Calculated properties

1. Si-C bond cleavage of the SiF₃-CH₂OH cluster by F⁻ in aqueous solution (pristine or plasma-exposed low-k film model), 3 further explicit waters, etchant at 1 mol/L, associative path: PBE0-D3(BJ)/SMD//B3LYP-D4 (remark: this method missed its lab check) maximum Gibbs energy rise from the reactants or any minimum to a later transition state at 25 °C 120.5 kJ/mol, log10 of the pseudo-first-order Eyring rate constant per bond in s⁻¹ at 25 °C and 1 mol/L etchant -8.3
2. diamond cubic silicon [Fd3̄m, #227], substitutional S atom, charge +1, spin 1/2, about Td symmetry, nucleus: Si with 4 Si at 2.36 Å, 6.59 Å from the atom with the most spin, mean of 12 alike: DD-PBE0 on HSE06 geometries integrated spin magnetization in the atom's Voronoi volume 0.001 electrons
3. LaF₃(0001), ligand transfer F* + Zn(C2H5)2 → C2H5* + ZnF(C2H5), which hands C2H5 to a top La atom (originally bonded to 9 F), 1.33 nm² cell: RPBE//r2SCAN+rVV10 (remark: r2SCAN+rVV10 missed its lab check on barriers; a lower path may exist; the barrier may be largely the molecule's release from another site) Ea from the adsorbed state 1.49 eV, relative energy of the transition state, with the separated reactants as zero 1.96 eV, reverse barrier from the adsorbed products 0.07 eV, Ea,overall (largest rise from any state to a later one, incl. desorption) 2.10 eV
4. three-pulse ALD cycle of NiCp2 then NH₃ then H₂ depositing Ni thermally on Ni(111), doses: 10 Pa for 2 s then 100 Pa for 10 s then 100 Pa for 10 s, with 5 s purges: a mean-field microkinetic model on optB88-vdW//rev-vdW-DF2 (worse than guessing on published processes) (remark: this model missed its lab check; the model has no sink for the precursor's carbon, so any that stays limits growth; no sign that the precursor is stable) upper temperature limit of the ALD window (scanned from 50 to 400 °C) 400 °C